Calculated properties

Q: What does DFT-LDA give for Sc₂Ge₂Te₅ (space group P3̄m1) (-3% biaxial strain in the (0001) plane, other dimensions held)?
A: The lowest zone-center optical phonon frequency (negative if imaginary) is 43.31 cm-1.

Task: estimate the PET-OMat-S (machine-learned potential) result for IrPtSi2 (space group Pmm2).
Answer: lowest zone-center optical phonon frequency (negative if imaginary) 95.23 cm-1

Q: What does PBE+D3(BJ) give for β-InSe (+1% biaxial strain in the (0001) plane)?
A: The lowest zone-center optical phonon frequency (negative if imaginary) is 17.81 cm-1.

Q: What does PET-MAD-S 1.6 (machine-learned potential) give for HfZr3Si2Ge2 (space group Pm)?
A: The lowest zone-center optical phonon frequency (negative if imaginary) is 100.7 cm-1.

Q: What does TPSS give for ordered Sc₀.₅Al₀.₅N (space group R3̄m)?
A: The lowest zone-center optical phonon frequency (negative if imaginary) is 218.5 cm-1.

Task: estimate the MACE-MPA-0 (machine-learned potential) result for NaCdSb (space group Pnma) (+0.8% biaxial strain in the (001) plane).
Answer: lowest zone-center optical phonon frequency (negative if imaginary) 37.82 cm-1

Q: What does MACE-MPA-0 (machine-learned potential) give for CoPtCu₂Al₈ (space group C222)?
A: The lowest zone-center optical phonon frequency (negative if imaginary) is 70.67 cm-1.

Task: estimate the PET-OMat-S+D3(BJ) (machine-learned potential) result for Al3PAs2 (space group P63mc).
Answer: lowest zone-center optical phonon frequency (negative if imaginary) 45.55 cm-1

Q: What does PET-OMAD-S (machine-learned potential) give for Al₂PN (space group P4̄m2)?
A: The lowest zone-center optical phonon frequency (negative if imaginary) is 212.1 cm-1.

Q: What does Tersoff (force field) give for GeSi11 (space group Pmm2)?
A: The lowest zone-center optical phonon frequency (negative if imaginary) is 97.14 cm-1.

Task: estimate the DFT (PBEsol) result for ordered Cd₀.₅Zn₀.₅Te (space group P4̄m2).
Answer: lowest zone-center optical phonon frequency (negative if imaginary) 42.74 cm-1

Q: What does DFT (PBE) give for Na₃BrI₂ (space group P3̄m1) (+3% biaxial strain in the (0001) plane, other dimensions held)?
A: The lowest zone-center optical phonon frequency (negative if imaginary) is 36.31 cm-1 and the direction-averaged optical dielectric constant is 3.108.